First-principles data

According to r²SCAN+rVV10, tetragonal (P42/nmc) ZrO2 with Y on 3.12% of the cation sites, Sc on 3.12% of the cation sites and compensating vacancies on 1.56% of the O sites (stress-free, one quasi-random Zr30YScO63 cell) (remark: not checked against measurements) has a calculated electronic band gap (counting any defect levels) of 4.5 eV.
At the HSE06 on r²SCAN+rVV10 geometries level, rutile TiO2 with 1 Al for Ti and 1 F for O in 8 formula units (lowest arrangement found, (110) film clamped to the lattice of RuO2, space group Cm) (remark: not checked against measurements) shows a calculated electronic band gap of 3.7 eV.
At the GGA-PBEsol level, polar orthorhombic (Pca21) Hf0.5Zr0.5O2 with Sr on 3.12% of the cation sites and compensating vacancies on 1.56% of the O sites ((001) film at +2% biaxial strain, one quasi-random Zr16Hf15SrO63 cell) (remark: not checked against measurements) shows a calculated electronic band gap (counting any defect levels) of 3.5 eV.
At the HSE06 on r²SCAN+rVV10 geometries level, B-substituted wurtzite Al$_{0.75}$Sc$_{0.25}$N (8.33% cation-site substitution) ((0001) film at +2% biaxial strain, one quasi-random Al32Sc12B4N48 cell) (remark: this method missed its lab check) shows a calculated electronic band gap (counting any defect levels) of 3.2 eV.